Q: What does r²SCAN+rVV10 give for aluminum monoselenide (AlSe) (P6_3/mmc, hexagonal)?
A: The total magnetic moment per atom is 0.00 Bohr magnetons per atom.

Q: What does r2SCAN give for Sn4Rh4CoFeTi4 (P-42m, tetragonal)?
A: The total magnetic moment per atom is 0.05 Bohr magnetons per atom.

Task: estimate the r2SCAN result for Y4B (Cmcm, orthorhombic).
Answer: total magnetic moment per atom 0.39 Bohr magnetons per atom

Q: What does r²SCAN+U give for RuCuO3 (Im-3, cubic)?
A: The total magnetic moment per atom is 0.30 Bohr magnetons per atom.

Q: What does r2SCAN give for CuFe2Ge (P-3m1, trigonal)?
A: The total magnetic moment per atom is 1.29 Bohr magnetons per atom.

Q: What does PBEsol give for CaY5Ni2N6 (P4mm) (remark: the magnetic order is undecided)?
A: The total magnetic moment per atom is 0.04 Bohr magnetons per atom.

Task: estimate the r2SCAN result for Nb3Ge5 (I4/mcm).
Answer: total magnetic moment per atom 0.00 Bohr magnetons per atom

Q: What does r²SCAN+rVV10 give for CoSb2Te5 (P-1, triclinic)?
A: The total magnetic moment per atom is 0.00 Bohr magnetons per atom.

Q: What does r2SCAN give for PtNiSc2 (Fm-3m, cubic)?
A: The total magnetic moment per atom is 0.00 Bohr magnetons per atom.

Task: estimate the r2SCAN result for Ca2Fe2TaN5 (Pnma).
Answer: total magnetic moment per atom 0.00 Bohr magnetons per atom

Task: estimate the r2SCAN result for IrMnLa2N4 (P2_1/c, monoclinic).
Answer: total magnetic moment per atom 0.00 Bohr magnetons per atom

Task: estimate the r²SCAN+rVV10 result for TiCuS2 (Pm, monoclinic).
Answer: total magnetic moment per atom 0.25 Bohr magnetons per atom

Task: estimate the r2SCAN result for Zr2MgO5 (C2/m, monoclinic).
Answer: total magnetic moment per atom 0.00 Bohr magnetons per atom

Task: estimate the r2SCAN result for orthorhombic CaVO3 (Pnma).
Answer: total magnetic moment per atom 0.20 Bohr magnetons per atom

Q: What does r2SCAN give for lithium hexafluoroarsenate (LiAsF6) (R-3, rhombohedral)?
A: The total magnetic moment per atom is 0.00 Bohr magnetons per atom.

Task: estimate the r²SCAN+U result for Mg3VO4 (R-3m).
Answer: total magnetic moment per atom 0.00 Bohr magnetons per atom